Computed values

GGA-PBEsol run on KLaC2O6 in Cm, under biaxial strain of +3% in the (001) plane finished: lattice constant a = 6.557 Å, lattice constant b = 5.336 Å, lattice constant c = 8.157 Å, density = 3.583 g/cm³, mean distance to the nearest neighbour = 1.544 Å, shortest distance from C to its first shell of neighbours = 1.249 Å
GGA-PBE run on SnGe in P63mc, -1.6% uniaxial strain along [11-20] finished: lattice constant a = 4.386 Å, lattice constant c = 7.210 Å, density = 5.346 g/cm³, mean distance to the nearest neighbour = 2.675 Å, shortest distance from Ge to its first shell of neighbours = 2.675 Å, longest distance from Ge to its first shell of neighbours = 2.696 Å
GGA-PBEsol run on Ga2AlP3 in P3m1, ordered P3m1 structure with 33% unlike-atom pairs finished: lattice constant a = 3.841 Å, lattice constant c = 18.99 Å, density = 3.551 g/cm³, mean distance to the nearest neighbour = 2.356 Å
GGA-PBEsol run on MnCoNi6 in Pmm2 finished: lattice constant a = 4.009 Å, lattice constant b = 4.935 Å, lattice constant c = 4.288 Å, density = 9.122 g/cm³, mean distance to the nearest neighbour = 2.439 Å, shortest distance from Ni to its first shell of neighbours = 2.414 Å
GGA-PBE run on PtNiGe2 in Pmc21 finished: lattice constant a = 3.608 Å, lattice constant b = 6.077 Å, lattice constant c = 5.584 Å, density = 10.82 g/cm³, mean distance to the nearest neighbour = 2.426 Å, shortest distance from Pt to its first shell of neighbours = 2.469 Å
GGA-PBEsol run on CaZrPd2Pb in Cmmm, at 3 GPa finished: lattice constant a = 10.51 Å, lattice constant b = 10.94 Å, lattice constant c = 3.476 Å, density = 9.164 g/cm³, mean distance to the nearest neighbour = 2.775 Å, shortest distance from Pb to its first shell of neighbours = 2.982 Å
GGA-PBEsol run on SrAl2GeO6 in P4/mmm, at 2 GPa finished: lattice constant a = 3.733 Å, lattice constant c = 7.389 Å, density = 5.004 g/cm³, mean distance to the nearest neighbour = 2.000 Å
rev-vdW-DF2 run on Pb2OS in P-4m2 finished: lattice constant a = 4.700 Å, lattice constant c = 4.115 Å, density = 8.446 g/cm³, mean distance to the nearest neighbour = 2.651 Å